Computed values

According to r²SCAN+rVV10, a loss peak (mostly the O-H stretch of weakly hydrogen-bonded OH bonded to Si) in the infrared difference spectrum (after less before, reacting groups only, field normal to the surface, 20 cm-1 line width) of the step O-H* + O-MoOCl3* → (O)2MoOCl2* + HCl (earlier: MoOCl4 binds at O-H and loses Cl as HCl) on amorphous SiO2 with 4.1 OH/nm² (A_cell = 1.5 nm²) (remark: such values missed their lab check in r2SCAN+rVV10; one small patch, and a learned potential made the glass; the product may have lower forms) has a harm. freq. of 3737 cm⁻¹.